First-principles data

- Al substituting for Ga near the pseudomorphic Al0.25Ga0.75N/GaN(0001) interface, 4.2 Å into the GaN from interface 2, the N face, (000-1), of GaN against Al0.25Ga0.75N, at a site bonded to 4 N, Fermi level at the VBM of GaN, against fcc Al and α-Ga: r²SCAN (remark: one site in one model; not checked against measurements) formation energy of the defect with charge q = 0 -1.92 eV
- Pd in place of one Ta atom 0.8 Å below the Si-terminated TaSi2(10-12) surface: rev-vdW-DF2 (remark: this method missed its lab check on pure metals) energy to replace one tantalum atom with palladium using the elemental solids as reservoirs 0.44 eV, segregation energy E_seg with respect to the same type of site at a depth of 4.2 Å (negative if this site is favoured) -1.38 eV
- monolayer GaSe-type InS on a polar α-In2Se3-type Ga2Se3 monolayer, 1×1 on 1×1 cells, the polar layer strained to fit, as the polar layer's dipole switches from away from GaSe-type InS to toward it: HSE06 on r²SCAN+rVV10 geometries (remark: not checked against measurements) change in the mean electrostatic potential at GaSe-type InS's atoms relative to the polar layer's 1.217 V
- amorphous Ga2O3, Ga atom (bonded to 4 O; 2.53 Å from the defect) at an O vacancy (charge +2; the missing O was bonded to 2 Ga; nearest metals Ga at 2.5 Å, Ga at 2.9 Å, Ga at 3.2 Å, Ga at 3.4 Å and Ga at 3.6 Å): HSE06 on r²SCAN geometries (remark: such values missed their lab check; a learned potential made the glass; includes a lasting rearrangement of the glass) gallium-71 quadrupolar coupling C_Q 12.8 MHz
- hydroxylated (0001) slab of wurtzite ZnO (bridging OH: 5.6 nm⁻²), surface O atom (bonded to H and Zn, and to Al of the adsorbate; donating an H bond to O; 0.6 Å above the adsorbate-free surface's top heavy atom) beside reacted AlEt3 (split into C4H10Al (on O) and C2H5 (on Zn)), adsorbate coverage of 0.92 per nm²: PBEsol ΔSCF on r²SCAN+rVV10 geometries (remark: its lab check passed, but had no case like this; the slab has an unscreened polarization field; the slab's own field lowers the top's lines by roughly 0.2 eV against the substrate's; other products may be lower) E_B(O 1s) (adsorbate-free surface E_vac = 0, calibrated to one experimental line) 534.65 eV, O 1s core-level shift with respect to the substrate line 1.12 eV
- Zn on one Si site 5.4 Å below the Si-terminated C49-TiSi2(021) surface, axes a < c < b: BEEF-vdW on rescaled rev-vdW-DF2 geometries (remark: the same calculation in rev-vdW-DF2 missed its lab check on pure metals; the real surface would probably be partly covered by its own adatoms) energy to replace one silicon atom with zinc using the elemental solids as reservoirs 0.64 eV
- product complex of the gas-phase reaction Ru(C2H5)Cp(CO)2 + Si(OH)3(Si(OH)3) → Ru(Si(OH)3)(C2H5)(CO)2 + Si(OH)3(cyclo[CHCHCHCHCH]), singlet; second reactant: a molecular model of an oxygen vacancy, which is an Si-Si bond; surface modeled: silica: r²SCAN-D4//ωB97X-D3(BJ) (remark: not checked against measurements) enthalpy at 298 K with respect to the infinitely separated reactants -36.0 kJ/mol
- hexagonal La2O3 [#164], oxygen-silicon pair (O_i–Si_La), charge +2, spin 1/2, about Cs symmetry, nucleus: O with 4 La at 2.34 to 2.41 Å and 1 O at 2.58 Å, 2.58 Å from the atom with the most spin: r²SCAN on HSE06 geometries e²qQ/h for ¹⁷O 0.30 MHz, local spin population from Voronoi analysis 0.045 electrons
- transition state of the gas-phase reaction Hf(MeCp)2(CH3)2 + cyclo[OSiH2OSiH2] → Hf(OSiH2OSiH2(cyclo[C(CH3)CHCHCHCH]))(MeCp)(CH3)2, singlet path; second reactant: a molecular model of a siloxane ring of two Si; surface modeled: silica: ωB97X-D3(BJ) absolute value of the imaginary frequency 146 cm^-1, Hirshfeld charge of the first reactant fragment 0.21 e
- antipolar orthorhombic (Pbca) HfO2 with Y on 12.5% of the cation sites and Mo on 6.25% of the cation sites, stress-free, one quasi-random Hf26Y4Mo2O64 cell: LDA (remark: not checked against measurements) energy relative to the polar orthorhombic Pca2_1 phase -9.8 meV per formula unit
- gas-phase dissociative ionization e⁻ + ZrCl3(SMe) → ZrCl3 + SMe⁺ (rearranged) + 2 e⁻: B2GP-PLYP-D3(BJ)//ωB97X-D3(BJ) (remark: not checked against measurements) thermochemical threshold at 0 K 11.59 eV
- (10-10) face of AlN with all outermost Al singly NH2-terminated and all outermost N singly H-terminated, reaction N-AlH2(NMe3)* + NH3 → N-AlH(NH2)(NMe3)* + H2 (co-reactant's ligand exchange; following N-H* + AlH3(NMe3) → N-AlH2(NMe3)* + H2; the grafted Al is bonded to one N and two NH2 of the surface), cell area 0.93 nm²: transition-state theory on rev-vdW-DF2//r²SCAN+rVV10 (remark: r2SCAN+rVV10 missed its lab check on barriers) log10 of the reaction rate per free site (s⁻¹) from the gas phase at 1 Torr and 100 °C -1.8, log10 of the reaction rate per free site (s⁻¹) from the gas phase at 1 Torr and 200 °C -1.0, log10 of the reaction rate per free site (s⁻¹) from the gas phase at 1 Torr and 300 °C -0.5, log10 of the reaction rate per free site (s⁻¹) from the gas phase at 1 Torr and 400 °C -0.1, base-10 logarithm of the forward reaction rate constant (s⁻¹) from the adsorbed complex at 100 °C 3.8, base-10 logarithm of the forward reaction rate constant (s⁻¹) from the adsorbed complex at 200 °C 5.5
- AlOs [#221], Rh impurity, chemical-potential range limited by precipitation of the pure elements or by vacancies forming spontaneously, without other compounds as competing phases: r²SCAN (remark: this method missed its lab check; this route is in doubt) equilibrium activation energy Q for diffusion via Al vacancies in the Os-rich limit, measured from its lowest-energy site 8.63 eV, equilibrium activation energy for diffusion by the Al vacancy mechanism, relative to its most stable site (Al-rich limit) 11.28 eV
- CuAl2 [I4/mcm], free-standing 0.8 nm thick (100) film, 8 atomic layers, both faces Al-terminated and cut 1.09 Å above the next Al layer, with 3.5 N atoms/nm² adsorbed in an ordered layer on the top face: PBEsol on rescaled r²SCAN geometries (remark: not checked against measurements; partly reconstructed from the ideal cut) E_ads per N atom (vs. ½ N2, negative = exothermic, ZPE excluded) -1.12 eV
- ZnS [F-43m], Cl on S's site at the intrinsic stacking fault on (111), charge +1: PBEsol on r²SCAN geometries (remark: not checked against measurements) dopant segregation energy at the site closest to the fault plane, taken from the side of the polar fault with the lower dopant energy, negative values meaning segregation is favored -0.001 eV, minimum segregation energy over sites near the planar fault, for the side of the polar fault on which the defect has the lower energy, negative if bound to the fault -0.010 eV
- amorphous In-Zn oxide (In:Zn = 1:1), Zn atom (neighbours O at 1.88, 1.90 and 1.91 Å; nearest metal Zn at 2.70 Å; 2.88 Å from the defect) at interstitial H (charge +1; as a hydroxyl; nearest metals Zn at 2.5 Å, Zn at 2.5 Å, In at 2.6 Å, Zn at 2.9 Å and Zn at 2.9 Å): r²SCAN ΔSCF (remark: not checked against measurements; a learned potential made the glass; without the cell's charged background, about 0.2 eV higher per unit of positive charge) E_B(Zn 2p) − ⟨E_B(Zn 2p, defect-free film)⟩ 0.77 eV
- O adatom on Ir(111) precovered with 7.8 CO per nm², supercell area of 1.03 nm²: rev-vdW-DF2 (remark: this method missed its lab check on clean surfaces) E_f (vs. H2O(g), H2(g)) 0.69 eV, change in E_ads with respect to the pristine surface (positive = less strongly bound) 0.25 eV
- AlCTi2 [#194], lanthanum at the aluminum position: optB86b-vdW on r²SCAN geometries (remark: not checked against measurements) La impurity formation energy, referenced to bulk La and bulk Al 1.84 eV
- zinc-blende CSi, hydrogen-boron pair (H_i–B_C), 3C polytype, charge +1, spin 1/2, about C2v symmetry, nucleus: Si with 3 C at 1.87 to 1.88 Å and 1 B at 2.01 Å, 2.01 Å from the atom with the most spin, mean of 2 alike: PBEsol on HSE06 geometries (remark: probably depends on the cell's size; the isotropic part lacks core polarization) isotropic ²⁹Si hyperfine parameter A_iso -1.14 MHz, A_dip(²⁹Si) (A∥ = A_iso + 2A_dip) -6.61 MHz
- amorphous In-Ga-Zn oxide (In:Ga:Zn = 1:4:1), O atom (of a hydroxyl; neighbours Ga at 1.97 Å (which has 5 O), In at 2.15 Å (6 O), Zn at 2.21 Å (5 O); H at 0.997 Å; 1.0 Å from the defect) at interstitial H (charge +1; as a hydroxyl; nearest metals Zn at 2.5 Å, Ga at 2.6 Å, In at 2.6 Å, Ga at 2.8 Å and Ga at 2.8 Å): LAK ΔSCF on r²SCAN geometries (remark: a learned potential made the glass; includes a lasting rearrangement of the glass; without the cell's charged background, about 0.2 eV higher per unit of positive charge) E_B(O 1s) − ⟨E_B(O 1s, defect-free film)⟩ 1.27 eV
- reaction NiCp(NO)* + O* → Ni(NO)* + cyclo[CH(O)CHCHCHCH]* on Ni(111): optB88-vdW//rev-vdW-DF2 (remark: the same calculation in rev-vdW-DF2 missed its lab check; the barrier may be too low, as DFT didn't follow the whole path; only an estimate, as no saddle converged) E_TS − E_IS, with the reactants adsorbed separately as the initial state 2.16 eV
- GaAs [F-43m], Ge on As's site at the perfect screw dislocation, Burgers vector 1/2⟨110⟩, line along ⟨110⟩, core structure: glide set, reconstructed with a double period, one defect per 16.0 Å of line: r²SCAN distance between Ge and its closest neighboring atom at the core, charge -1 2.40 Å, Löwdin charge on Ge at the dislocation core in charge state -1 -0.02 e, distance of the lowest-energy site from the dislocation core centre, charge state -1 0.7 Å, percentage excess in Voronoi volume, in the pristine core, at its preferred site in charge state -1 5.6 %
- amorphous ternary oxide containing gallium and zinc in a mole ratio of 5 to 1, O atom (bonded to 2 Ga and 1 Zn; 2.57 Å from the defect) at an O vacancy with two H 2.7 and 4.2 Å away (charge +2; as one H on metal and a hydroxyl; the missing O was bonded to 3 Ga; the metals nearest to the vacant site are Ga at 2.0 Å, Ga at 2.1 Å, Ga at 2.4 Å, Ga at 2.8 Å and Ga at 3.4 Å): LAK on r²SCAN geometries (remark: such values missed their lab check; a learned potential made the glass) ¹⁷O quadrupole coupling C_Q (eQV_zz/h) -5.12 MHz
- breaking of the Si-O bond in a cluster model of SiO2, Si(OH)2F-OSi(OH)3, on reaction with H3PO4 in the aqueous phase, 1 M etchant, no further explicit water, associative path: ωB97M-V/SMD//B3LYP-D4 (remark: this method missed its lab check) contribution of the gas-phase electronic energy to Δ‡G at T = 25 °C -45.4 kJ/mol, continuum solvation contribution to the Gibbs energy of activation at 25 °C 46.8 kJ/mol, ΔZPVE term in ΔG‡ (25 °C) 3.2 kJ/mol, thermal enthalpy correction to ΔG‡ (excluding ZPE) at 25 °C -4.1 kJ/mol, −TΔ‡S (25 °C) 60.6 kJ/mol
- Ni3Al [Pm-3m], L12 structure, in shear on (111) along [1-10], other stresses relaxed: RPBE true shear stress at a shear strain of 14% 4.78 GPa, true shear stress at a shear strain of 14.9% 4.71 GPa, true shear stress at a shear strain of 15.8% 4.59 GPa, true shear stress at a shear strain of 17.5% 4.27 GPa
- amorphous InGaZnO_x (In/Ga/Zn molar ratio 3/2/1), In atom (with a share of the trapped electrons; neighbours O at 2.16, 2.16, 2.20 and 2.29 Å; nearest metal Ga at 2.91 Å; 1.46 Å from the defect) at an O vacancy (charge 0; the missing O was bonded to 2 In and 1 Ga; nearest metals In at 1.5 Å, In at 1.8 Å, Ga at 2.2 Å, In at 3.6 Å and Ga at 3.7 Å): LAK ΔSCF on r²SCAN geometries (remark: not checked against measurements; a learned potential made the glass; the structure isn't a minimum in HSE06) E_B(In 3d) − ⟨E_B(In 3d, defect-free film)⟩ -0.31 eV
- hydroxylated monoclinic HfO2(-111), with 2.3 terminal OH and 2.3 bridging OH per nm², C atom (bonded to O and Co; C-O 1.14 Å, C-Co 1.78 Å) of intact adsorbed Co(CO)3(NO), coverage 0.76 per nm²: PBEsol ΔSCF on r²SCAN+rVV10 geometries (remark: not checked against measurements; a bond of the surface opens; less sure, as electrons probably drifted into a level that the hole pulls down) change in carbon 1s binding energy from that of carbon bonded to oxygen and cobalt in Co(CO)3(NO) vapor -1.97 eV
- pristine Ta(110), C atom (in C5H12AlO; bonded to 3 H and C, and to Ta of the surface) of reacted AlMe2(OiPr) (split into C5H12AlO (on Ta) and H (on Ta)), adsorbate coverage of 0.81 per nm²: r²SCAN ΔSCF on r²SCAN+rVV10 geometries (remark: its lab check passed, but had no case like this; other products may be lower) C 1s core-level binding energy (CLBE, Fermi-level reference, aligned to one measured peak) 284.68 eV
- amorphous In-Zn oxide (In:Zn = 1:2), In atom (bonded to 5 O; 3.88 Å from the defect) at an O vacancy (charge 0; the missing O was bonded to 1 In and 3 Zn; nearest metals Zn at 1.5 Å, Zn at 1.7 Å, Zn at 1.8 Å, In at 2.8 Å and In at 2.9 Å): r²SCAN (remark: not checked against measurements; a learned potential made the glass; with the core hole its sign may differ) initial-state indium 1s core-electron binding energy minus its mean value in the film without defects 0.06 eV, initial-state In 1s core-level binding energy shift relative to the same atom in the defect-free structure 0.04 eV
- ordered Hf0.5Zr0.5O2 [#7], hydrogen-tantalum pair (H_i–Ta_Hf), N↑ − N↓ equivalent to 0 μB at q = -2 and 1 μB at q = -3: HSE06 ΔQ (-2/-3) 2.14 amu^½ Å, largest atom displacement on changing charge state, -2/-3 0.16 Å
- Si(110):H (1 H per top Si), etch step (*Si)(*SiH)2Si• + CF4(g) → (*Si)(*SiH)2SiF + CF3(g) (the dangling bond taking F from CF4), cell area 1.25 nm²: transition-state theory on HSE06-D3(BJ)//r²SCAN+rVV10 with a ωB97M-V cluster correction (remark: r2SCAN+rVV10 missed its lab check on barriers; semilocal DFT tends to lower or remove radicals' barriers) log10 of the reaction rate per free site in s⁻¹ from the gas phase at 1 Torr and 25 °C -22.8, log10 of the reaction rate per free site in s⁻¹ from the gas phase at 1 Torr and 250 °C -11.5, log10 of the reaction rate per free site in s⁻¹ from the gas phase at 1 Torr and 600 °C -5.3, log10 k (k in s⁻¹, reaction from the adsorbed state, 25 °C) -14.3
- interstitial F in non-crystalline Ga-Zn oxide of metal ratio Ga:Zn = 1:2, mean over sites, E_F = E_CBM, vs. ½F2: DD-PBE0 (remark: a learned potential made the glass; not checked against measurements) formation energy at charge -1 -4.17 eV